Simulation summary

crystal & case & theory & Se Bader charge averaged over 2 atoms located 2.5 Å from the center of the defect [e] & W Bader charge averaged over 2 atoms located 2.5 Å from the center of the defect [e] & Bader partial charge q on one selenium atom lying 2.7 Å from the defect center [e] & Se Bader charge averaged over 2 atoms located 3.4 Å from the center of the defect [e] & W Bader charge averaged over 2 atoms located 3.5 Å from the center of the defect [e] & Se Bader charge averaged over 2 atoms located 3.5 Å from the center of the defect [e] \\
\hline
2H-tungsten diselenide & defect pair of substitutional rhenium on the tungsten site and a vacant selenium site, 2H polytype, at the measured lattice, charge -1 & r2SCAN meta-GGA & -0.49 & 0.95 & -0.50 & -0.60 & 1.11 & -0.47 \\